Simulation summary

Task: estimate the a collision-limit estimate on ωB97M(2)//PBE0-D3(BJ) result for the gas-phase reaction [Ca(NMe2)2]2 → 2 Ca(NMe2)2 (remark: not checked against measurements).
Answer: log10 of an upper bound on the high-pressure rate constant in s⁻¹ (200 °C) -11.4, log10 of an upper bound on the high-pressure rate constant in s⁻¹ (300 °C) -6.1 and log10 of an upper bound on the high-pressure rate constant in s⁻¹ (400 °C) -2.4

Task: estimate the rev-vdW-DF2 result for an ordered monolayer of the amine C8H19N (R-NH2 → RNH2*, R = octyl) on bare (100) surface of TiN (3.2 molecules per nm², 2 per cell) (remark: not checked against measurements).
Answer: reaction energy per molecule (from the uncoated surface and the gas, negative if favourable) -1.50 eV, reaction energy per area (from the uncoated surface and the gas, negative if favourable) -4.8 eV/nm² and work function of the uncoated surface 3.19 eV

Task: estimate the RPBE//PBE0-D3(BJ) result for the gas-phase reaction Nb3F15 → 3 NbF5 (remark: not checked against measurements).
Answer: dissociation enthalpy at 298 K 46.0 kJ/mol

Task: estimate the r²SCAN+rVV10//rev-vdW-DF2 result for MoCp(CO)2(NO) adsorbed on Mo(321) precovered with 1.8 (Cp) per nm² (1.67 nm² cell) (remark: the same calculation in rev-vdW-DF2 missed its lab check on clean surfaces; an adsorbed state may be short-lived; it may split as it lands).
Answer: change in adsorption energy from the clean surface (positive if weaker) 0.71 eV